First-principles data

Crystal, System, Functional, Quadrupole coupling eQVzz/h of ²⁷Al [MHz], Net spin on the atom (in its Voronoi cell) [electrons]
w-AlN, "Ga substitutional on Al neighboring a Mg substitutional on Al, charge 0, spin 1/2, about Cs symmetry, nucleus: Al with 4 N at 1.87 to 1.90 Å, 1.9 Å from the atom with the most spin, mean of 2 alike", DD-PBE0 on HSE06 geometries, 5.42, -0.004